[HSE06] Na3InP2 (P21/c): bulk modulus in HSE06 = 38 GPa, shear modulus in HSE06 = 21 GPa, Young's modulus in HSE06 = 53 GPa